Computed values

Cu3AsTe2Se2 [C2], uniaxial strain ε = +2% along [001]
functional: r²SCAN
density of states within about 0.2 eV of the Fermi energy: 0.301 states/eV per atom
strain energy per atom: 1.279 meV atom⁻¹
uniaxial normal stress (compression negative): 0.874 GPa

BaPdAlIn intermetallic [R3m]
functional: GGA-PBEsol
density of states within about 0.2 eV of the Fermi energy: 0.734 states/eV per atom
average vF: 3.963 10⁵ m/s

hafnium germanide (HfGe) [Fm-3m]
functional: MS2
density of states within about 0.2 eV of the Fermi energy: 0.268 states/eV per atom
average vF: 4.876 10⁵ m/s

hafnium tungsten selenide (HfWSe4) [C2/m]
functional: OFR2
density of states within about 0.2 eV of the Fermi energy: 0.552 states/eV per atom

Pt2CuIn intermetallic [Pmmm]
functional: AM05
density of states within about 0.2 eV of the Fermi energy: 0.255 states/eV per atom
average vF: 8.992 10⁵ m/s
structural energy difference relative to the I4/mmm form: 45.24 meV atom⁻¹

VPt3 intermetallic [Pm-3m]
functional: r2SCAN+SOC
density of states within about 0.2 eV of the Fermi energy: 0.937 states/eV per atom
highest spin moment of any atom: 1.681 μ_B
maximum absolute local orbital moment: 0.051 μ_B
experimental value: VPt3 (phase not stated): ordered moment = 1 μB (for V, 1.7 K, atomically ordered)

V2WMo intermetallic [Fm-3m]
functional: GGA-PBEsol
density of states within about 0.2 eV of the Fermi energy: 0.733 states/eV per atom
average vF: 6.179 10⁵ m/s

Ti2CuIn intermetallic [P4/mmm]
functional: HSE12s
density of states within about 0.2 eV of the Fermi energy: 0.494 states/eV per atom
spin polarisation in the vicinity of the Fermi level: 9.41 %
highest spin moment of any atom: 1.121 μ_B

AgCuPS4 [I-4], -4.5% biaxial strain in the (001) plane
functional: OFR2
density of states within about 0.2 eV of the Fermi energy: 0.937 states/eV per atom

Mg4CuAg2 intermetallic [R-3m]
functional: HSEsol+SOC
density of states within about 0.2 eV of the Fermi energy: 0.282 states/eV per atom

Sr2AgAuNi2Si4 [C222]
functional: r²SCAN
density of states within about 0.2 eV of the Fermi energy: 0.521 states/eV per atom

IrGaAl2 [Cmcm], on the lattice of CoGaAl2
functional: r2SCAN+rVV10
density of states within about 0.2 eV of the Fermi energy: 0.262 states/eV per atom

TiMo2 intermetallic [Fmmm]
functional: vdW-DF2
density of states within about 0.2 eV of the Fermi energy: 1.129 states/eV per atom
average vF: 4.264 10⁵ m/s

Nb3W2Al intermetallic [P4/mmm]
functional: LDA
density of states within about 0.2 eV of the Fermi energy: 0.601 states/eV per atom

BaZnCd3 intermetallic [I4mm]
functional: r²SCAN
density of states within about 0.2 eV of the Fermi energy: 0.654 states/eV per atom

VRhCoZn [I-4m2], at 20 GPa
functional: LDA
density of states within about 0.2 eV of the Fermi energy: 0.491 states/eV per atom
average vF: 3.875 10⁵ m/s